## Cu2 Ge1 O6 Sn1 (Pmm2, #25)
OFR2 results
electronic density of states near the Fermi level (within about 0.2 eV): 0.457 states/eV per atom

## Ba2 Cu1 Pd3 Zn4 (C222, #21)
OFR2 results
electronic density of states near the Fermi level (within about 0.2 eV): 0.464 states/eV per atom

## MgScPt2Ga2 (P-3m1)
DFT (PBEsol) results
electronic density of states near the Fermi level (within about 0.2 eV): 0.438 states/eV per atom

## N1 V4 (Pm-3m, #221)
r2SCAN meta-GGA results
electronic density of states near the Fermi level (within about 0.2 eV): 1.161 states/eV per atom
elastic stiffness coefficient c11: 242.3 GPa
elastic stiffness coefficient c12: 241.4 GPa
elastic stiffness coefficient c44: -44.45 GPa

## Ag2 As1 Cu1 Te4 (I-4, #82)
optB86b-vdW results
electronic density of states near the Fermi level (within about 0.2 eV): 0.303 states/eV per atom

## Ag1 La2 Tb1 (P4/mmm, #123)
HSE03 results
electronic density of states near the Fermi level (within about 0.2 eV): 0.984 states/eV per atom
degree of spin polarisation around EF: -17.81 %
largest on-site spin moment: 6.601 μ_B

## Ag2 Au6 Mn1 (C2/m, #12)
r2SCAN+rVV10 results
electronic density of states near the Fermi level (within about 0.2 eV): 0.271 states/eV per atom
degree of spin polarisation around EF: 3.77 %
largest on-site spin moment: 4.407 μ_B

## Ag1 Fe1 O4 (I-4, #82), ε_biax = +0.8% in the (100) plane
DFT (PBEsol) results
electronic density of states near the Fermi level (within about 0.2 eV): 0.559 states/eV per atom
degree of spin polarisation around EF: 80.76 %
largest on-site spin moment: 0.708 μ_B
elastic strain energy: 0.328 meV per atom
average in-plane stress (tensile positive): 0.413 GPa